Computed values

formula	symmetry	method	theoretical band gap [eV]
RuPd3Ir2Si3	Cm, monoclinic	HSE12s+SOC	0.00